## α-cristobalite SiO2(101) slab bearing 4.9 single silanols (≡Si-OH) per square nanometer of surface, gain peak (mostly the antisymmetric deformation of CH3 bonded to N) in the infrared difference spectrum (after less before, reacting groups only, field normal to the surface, 20 cm-1 line width) of the step O-H* + SiMe2(NMe2)2 → O-SiMe2(NMe2)* + HNMe2, simulation cell of 1.6 nm²
r2SCAN+rVV10 results
remark: such values missed their lab check in r2SCAN+rVV10; the product may have lower forms
harmonic wavenumber: 1495 cm-1

## Si(001)-2×1 surface without adsorbates, band of the symmetric Si-H stretch of SiH3 bonded to Ge (one mode per cell) at the reacting site after the step SiH4(g) → SiH3* + H* (at neighbouring atoms of two dimers in one row (bare Si and bare Ge)), simulation cell of 2.4 nm²
rev-vdW-DF2 results
remark: the product may have lower forms
harmonic wavenumber: 2131 cm-1

## hydroxylated monoclinic HfO2(-111), with 2.3 terminal OH and 2.3 bridging OH per nm², band of the bend of OH bonded to two Hf (the 2nd highest in wavenumber of 4 such; one mode per cell) at the reacting site after the step O-H* + WF6 → O-WF5* + HF, 1.3 nm² cell
r2SCAN+rVV10 results
remark: such values missed their lab check in r2SCAN+rVV10; the product may have lower forms
harmonic wavenumber: 900 cm-1
harmonic wavenumber with D in place of H: 663 cm-1

## 4H-SiC in P63mc, vacancy of C next to interstitial H, 4H polytype, charge -1, C1 symmetry, local vibrational mode: the highest of 2, an asymmetric Si-H-Si stretch
DFT-r2SCAN results
remark: rough, as the stretch pulls hard on its neighbours
harmonic wavenumber: 1678 cm-1
harmonic wavenumber (96-site cell): 1642 cm-1
harmonic wavenumber (D in place of the defect's H): 1208 cm-1

## Ge(100)-(2×1), with one H on each dimer atom, gain peak (mostly the Ge-H stretch of GeH bonded to three Ge) in the infrared difference spectrum (after less before, reacting groups only, field normal to the surface, 20 cm-1 line width) of the step Ge-H* + Hf(NEtMe)4 → Ge-Hf(NEtMe)3* + HNEtMe, 1.3 nm² cell
r2SCAN+rVV10 results
remark: the product may have lower forms
harmonic wavenumber: 2042 cm-1

## β-Si3N4(0001) with 6.0 NH2/nm² and 6.0 NH/nm², band of the torsion of CH3 bonded to N (the lower in wavenumber of 2 such; one mode per cell) at the reacting site after the step N-H* + HfCp(NMe2)3 → N-Hf(C5H5)(NMe2)2* + HNMe2, simulation cell of 1.5 nm²
r2SCAN+rVV10 results
remark: such values missed their lab check in r2SCAN+rVV10; the product may have lower forms; less sure, as it couples to atoms that were held
harmonic wavenumber: 308 cm-1
harmonic wavenumber with D in place of H: 224 cm-1

## gaseous RhHCl⁺, triplet, rearranged, cation of: chlorohydridorhodium
ωB97X-D3(BJ) results
harmonic wavenumber (mode 1 of 3 in ascending order): 216 cm-1
harmonic wavenumber (mode 2 of 3 in ascending order): 542 cm-1
harmonic wavenumber (mode 3 of 3 in ascending order): 2935 cm-1

## hydroxylated alpha-Al2O3 (0001) carrying 15.3 × 10¹⁴ bridging OH/cm², band of the Mo-Cl stretch of Cl bonded to Mo (2 modes per cell) at the reacting site after the step O-H* + MoCl5 → O-MoCl4* + HCl, simulation cell of 1.4 nm²
DFT-PBEsol results
remark: such values missed their lab check in r2SCAN+rVV10; the product may have lower forms; less sure, as it couples to atoms that were held
harmonic wavenumber (intensity-weighted mean): 346 cm-1

## InGaZnO4 (IGZO) in P2/m, N_i center, Ga and Zn ordered in rows, charge +3, C1 symmetry, local vibrational mode: the 3rd highest of 3 found about its light atoms
HSE06 at r2SCAN's lattice results
remark: its lab check passed, but had no case like this; further local modes may be missing
harmonic wavenumber: 919 cm-1

## (10-10) face of AlN whose topmost Al atoms each carry one NH2 and whose topmost N atoms each carry one H, band of the bend of NH bonded to Al and Mo (mixed with the antisymmetric Mo-O stretch of O bonded to Mo; one mode per cell) at the reacting site after the step N-H* + MoO2Cl2 → N-MoO2Cl* + HCl, simulation cell of 0.9 nm²
r2SCAN+rVV10 results
remark: the product may have lower forms
harmonic wavenumber: 1020 cm-1

## gaseous NO2⁺, singlet, cation of: nitrogen dioxide
ωB97X-D3(BJ) results
harmonic wavenumber (mode 1 of 4 in ascending order): 669 cm-1
harmonic wavenumber (mode 2 of 4 in ascending order): 671 cm-1
harmonic wavenumber (mode 3 of 4 in ascending order): 1499 cm-1
harmonic wavenumber (mode 4 of 4 in ascending order): 2501 cm-1

## wurtzite gallium nitride, N_i–H_i center, charge +1, C1 symmetry, local vibrational mode: the 4th highest of 7, a bend or wag of H across its bond to N
DFT-r2SCAN results
harmonic wavenumber: 1119 cm-1
harmonic wavenumber (D in place of the defect's H): 818 cm-1
harmonic wavenumber (¹⁵N in place of ¹⁴N at the defect's N): 1118 cm-1

## adsorbate-free Ru(0001), band of the skeletal bend at N bonded to two C and two Ru (mixed with the antisymmetric Ru-N stretch of N bonded to two C and two Ru; one mode per cell) at the reacting site after the step Hf(NMe2)4 → Hf(NMe2)3* + NMe2*, simulation cell of 1.0 nm²
rev-vdW-DF2 results
remark: such values missed their lab check in r2SCAN+rVV10; the product may have lower forms
harmonic wavenumber: 398 cm-1

## OH-terminated monoclinic ZrO2(-111) (4.5 bridging OH nm⁻²), band of the symmetric C-H stretch of CH3 bonded to Si (3 modes per cell) at the reacting site after the step O-H* + SiMe3(NMe2) → O-SiMe3* + HNMe2, simulation cell of 1.3 nm²
rev-vdW-DF2 results
remark: such values missed their lab check in r2SCAN+rVV10; the product may have lower forms
harmonic wavenumber (intensity-weighted mean): 2924 cm-1

## 2H-tungsten disulfide in P63/mmc, C_S center, 2H polytype, at the measured lattice, charge 0, C3v symmetry, local vibrational mode: the 2nd highest of 2
DFT-r2SCAN results
harmonic wavenumber: 646 cm-1
harmonic wavenumber (¹³C in place of ¹²C at the defect's C): 622 cm-1

## gaseous SiCl(OH)⁺, doublet, cation of: chloro(hydroxo)silicon
ωB97X-D3(BJ) results
harmonic wavenumber (mode 1 of 6 in ascending order): 248 cm-1
harmonic wavenumber (mode 2 of 6 in ascending order): 415 cm-1
harmonic wavenumber (mode 3 of 6 in ascending order): 598 cm-1
harmonic wavenumber (mode 4 of 6 in ascending order): 665 cm-1
harmonic wavenumber (mode 5 of 6 in ascending order): 1066 cm-1
harmonic wavenumber (mode 6 of 6 in ascending order): 3816 cm-1

## fluorinated hexagonal La2O3(0001), with 15.0 F per nm², band of the La-F stretch of F bonded to three La (one mode per cell), 1.2 nm² cell
rev-vdW-DF2 results
remark: such values missed their lab check in r2SCAN+rVV10; one of several forms of this termination; less sure, as it couples to atoms that were held
harmonic wavenumber: 349 cm-1

## Si0.5Ge0.5(100)-(2×1):H (one H bonded to each dimer atom), band of the bend of SiH bonded to two Ge and Si (2 modes per cell) at the reacting site before the step Si-H* + MoO2Cl2 → Si-MoO2Cl* + HCl, simulation cell of 1.2 nm²
r2SCAN+rVV10 results
remark: one random arrangement of the alloy
harmonic wavenumber (intensity-weighted mean): 613 cm-1
harmonic wavenumber with D in place of H: 454 cm-1

## gaseous BiOCl⁺, doublet, cation of: chlorooxobismuth
ωB97X-D3(BJ) results
harmonic wavenumber (mode 1 of 3 in ascending order): 142 cm-1
harmonic wavenumber (mode 2 of 3 in ascending order): 417 cm-1
harmonic wavenumber (mode 3 of 3 in ascending order): 638 cm-1

## Ir(111), with a quarter layer of O in fcc hollows (2×2), band of the symmetric Ir-O stretch of O bonded to three Ir (4 modes per cell), simulation cell of 1.0 nm²
DFT-PBEsol results
remark: such values missed their lab check in r2SCAN+rVV10
harmonic wavenumber (intensity-weighted mean): 529 cm-1

## gaseous SeS2, name: selenium disulfide
ωB97X-D3(BJ) results
harmonic wavenumber (mode 1 of 3 in ascending order): 200 cm-1
harmonic wavenumber (mode 2 of 3 in ascending order): 471 cm-1
harmonic wavenumber (mode 3 of 3 in ascending order): 538 cm-1